{"formula": "AgNbO₃", "sg": "R3̄", "xc": "r2SCAN", "field gradient Vzz (Ag) [×10²¹ V/m²]": -0.46, "field gradient's asymmetry (Ag)": 0.00, "field gradient Vzz (Nb) [×10²¹ V/m²]": 4.60, "field gradient's asymmetry (Nb)": 0.00, "quadrupole coupling size (Nb) [MHz]": 35.6, "highest NQR line (Nb) [MHz]": 5.93}
{"formula": "Sc₄IrCu₃", "sg": "P4/mmm", "xc": "r2SCAN", "nearest neighbours (Sc–Cu) [Å]": 2.79, "nearest neighbours (Sc–Ir) [Å]": 2.79}